| formula | space group | system | theory | remark | result |
|---|---|---|---|---|---|
| gas-phase dissociative electron attachment e⁻ + Ta(allyl)Cl4 → Ta(allyl)Cl3 + Cl⁻ | - | - | ωB97M-V//ωB97X-D3(BJ) | not checked against measurements | thermochemical threshold energy at 0 K -0.29 eV |
| cubic elemental silicon (Si) | Fd-3m, No. 227 | Si-site Al impurity at the Frank partial bounding an extrinsic stacking fault, Burgers vector 1/3⟨111⟩, line along ⟨110⟩, fault plane (111), core structure: 5/7 ring, with every atom fourfold, one defect per 15.4 Å of line | DFT-r2SCAN | this method missed its lab check | binding energy to the dislocation (positive if they attract, Fermi level 0.16 eV above the valence band) 0.80 eV; binding energy to the dislocation (positive if they attract, Fermi level 0.42 eV above the valence band) 0.68 eV |